When the Mn-Ga compound MnGa₂ [P4/mmm] is calculated with PBEsol+DMFT, the largest persistent d-electron local moment in the paramagnet is 1.514 Bohr magnetons and the highest instantaneous on-site magnetic moment of the d electrons is 2.411 Bohr magnetons.
We ran DFT-HSE06 on the Ca-Rh-Ag compound Ca₈RhAg₂ [C2/m] and found that its calculated electronic band gap is 0.00 eV.
We ran DFT-HSE06 on the (100) surface plane of AuTlS₂ (gold thallium sulfide) [P4/mbm] (7.4 Å thick film) and found that its electron affinity χ is 4.61 eV.
We ran DFT-PBEsol on the neutral Si self-interstitial in LaSi₂TaO₈ [I-4] (24-atom supercell, referenced to the pure elements) and found that its E_form is 4.19 eV.
We ran DFT-r2SCAN on an I dopant on a Br site in a sheet of NbS₂Br₂ (site fraction 1/12) and found that its ionization potential (IP) is 5.87 eV.
We ran optB88-vdW on a neutral B vacancy defect in Pt₂CaB₂C [I4/mmm] (30 atoms per supercell) and found that its N(E) within ~0.4 eV of EF is 0.226 states/eV per atom.
We ran PET-OMat-S (machine-learned potential) on a neutral Ta-on-Nb antisite in ordered Ta₀.₅Nb₀.₅W₃ [P4/mmm] (32-atom supercell, referenced to the pure elements) and found that its E_form is -0.12 eV.
When the (110) surface plane of W-Ir compound WIr [P4/mmm] (7.8 Å thick film) is calculated with DFT-r2SCAN, the N(E) within ~0.2 eV of EF is 0.885 states/eV per atom.
We ran MACE-MPA-0 (machine-learned potential) on the Mg-Ta-Pt compound MgTaPt₂ [P4/mmm] and found that its modulus of rigidity (Hill average) is 73.84 GPa, its VRH Young's modulus is 190.6 GPa, its C11 is 265.1 GPa, its C12 is 97.82 GPa, its C13 is 117.1 GPa and its C33 is 185.2 GPa.
We ran DFT-HSE06 on the (001) surface plane of scandium monosilicide (ScSi) [Pnma] (7.9 Å thick film) and found that its calculated electronic band gap is 0.00 eV. Experimentally, bulk ScSi (Cmcm) has a band gap of 0 eV (metallic, no gap).
When the (11-20) surface plane of Mo-Ni-Cu compound MoNiCu [P-6m2] (8.2 Å thick film) is calculated with HISS, the calculated electronic band gap is 0.00 eV.
We ran DFT-PBEsol on a N dopant on an O site (next to 2 Si) in V₂Si₂O₇ [Fd-3m] (site fraction 1/28) and found that its calculated widest DOS gap near the Fermi level EF is 0.329 eV and its calculated HOMO-LUMO energy gap ΔEHL is 0.329 eV.
We ran rVV10 on S substituting for Se (site 3 of 3) in WSe6ICl6 [P-1] (1 in 12) and found that its substitution energy is -0.12 eV.
When a neutral Ta vacancy (next to 1 Hf, 3 Ta and 12 V) in HfTa3V8 [P3m1] (36-atom cell) is calculated with DFT-HSE06, the N(E) within ~0.4 eV of EF is 0.803 states/eV per atom.
When a neutral Mo vacancy defect (site 4 of 5) in TaMo₇N₈ (tantalum molybdenum nitride) [Cm] (32-atom supercell, referenced to the pure elements) is calculated with MACE-MPA-0 (machine-learned potential) (remark: doubtful), the E_form is 0.92 eV.
We ran DFT-PBEsol on the (11-20) surface plane of TaMo₂C (tantalum molybdenum carbide) [P6₃/mmc] (7.5 Å thick film) and found that its γ_surf is 3.04 J/m2.